Rh/Pt(111) (single adatom, B step, triangular microfacet) by transition-state theory on r2SCAN+rVV10 with PBEsol's prefactor (remark: this method missed its lab check on barriers; functionals disagree on its spin; the slab's magnetism may be an artefact; the prefactor is assumed, and may be tenfold off) → exchange rate per path for step descent at 25 °C 14000 s⁻¹, exchange rate per path for step descent at 100 °C 660000 s⁻¹, exchange rate per path for step descent at 250 °C 5.1e+07 s⁻¹, exchange rate per path for step descent at 400 °C 5.7e+08 s⁻¹
single Ti adatom at a close-packed step of fcc Co(100) by transition-state theory on RPBE (remark: the same calculation in r2SCAN+rVV10 missed its lab check on barriers; the prefactor is assumed, and may be tenfold off) → exchange rate per path for step descent at 25 °C 5400 s⁻¹, exchange rate per path for step descent at 100 °C 290000 s⁻¹, exchange rate per path for step descent at 250 °C 2.8e+07 s⁻¹, exchange rate per path for step descent at 400 °C 3.4e+08 s⁻¹
single Sn adatom at a type-A step edge (square microfacet) of Ag(111) by transition-state theory on r2SCAN+rVV10 (remark: this method missed its lab check on barriers; the prefactor is assumed, and may be tenfold off; only a scale, as the barrier is under 3 kT) → exchange rate per path for step descent at 25 °C 4.8e+11 s⁻¹, exchange rate per path for step descent at 100 °C 6e+11 s⁻¹, exchange rate per path for step descent at 250 °C 7.7e+11 s⁻¹, exchange rate per path for step descent at 400 °C 8.9e+11 s⁻¹
Mg/Ti(0001) (single adatom, B step, triangular microfacet) by transition-state theory on RPBE with PBEsol's prefactor (remark: the same calculation in r2SCAN+rVV10 missed its lab check on barriers; the prefactor is assumed, and may be tenfold off) → exchange rate per path for step descent at 25 °C 110 s⁻¹, exchange rate per path for step descent at 100 °C 13000 s⁻¹, exchange rate per path for step descent at 250 °C 3.2e+06 s⁻¹, exchange rate per path for step descent at 400 °C 6.8e+07 s⁻¹
isolated Pt adatom at a close-packed step edge of Al(100) by transition-state theory on RPBE with r2SCAN+rVV10's prefactor (remark: the same calculation in r2SCAN+rVV10 missed its lab check on barriers; the prefactor is assumed, and may be tenfold off) → exchange rate per path for step descent at 25 °C 530000 s⁻¹, exchange rate per path for step descent at 100 °C 1.2e+07 s⁻¹, exchange rate per path for step descent at 250 °C 4.4e+08 s⁻¹, exchange rate per path for step descent at 400 °C 3.2e+09 s⁻¹
single Mn adatom at a type-A step edge (square microfacet) of Rh(111) by transition-state theory on r2SCAN+rVV10 with PBEsol's prefactor (remark: this method missed its lab check on barriers; the slab's magnetism may be an artefact; the prefactor is assumed, and may be tenfold off) → exchange rate per path for step descent at 25 °C 3.0 s⁻¹, exchange rate per path for step descent at 100 °C 730 s⁻¹, exchange rate per path for step descent at 250 °C 380000 s⁻¹, exchange rate per path for step descent at 400 °C 1.2e+07 s⁻¹
single Ir adatom at a B-type step on Ir(111) with Ti in every other edge site by transition-state theory on PBEsol with r2SCAN+rVV10's prefactor (remark: the same calculation in r2SCAN+rVV10 missed its lab check on barriers; the adatom is metastable, as it's lower once it enters or rearranges the surface; the added element's arrangement is assumed; the prefactor is assumed, and may be tenfold off) → exchange rate per path for step descent at 25 °C 3e+09 s⁻¹, exchange rate per path for step descent at 100 °C 1.2e+10 s⁻¹, exchange rate per path for step descent at 250 °C 5.5e+10 s⁻¹
a single Zn adatom at a close-packed step of Nb(110) by transition-state theory on PBEsol (remark: the same calculation in r2SCAN+rVV10 missed its lab check on barriers; the prefactor is assumed, and may be tenfold off) → exchange rate per path for step descent at 25 °C 0.17 s⁻¹, exchange rate per path for step descent at 100 °C 67 s⁻¹, exchange rate per path for step descent at 250 °C 62000 s⁻¹, exchange rate per path for step descent at 400 °C 2.7e+06 s⁻¹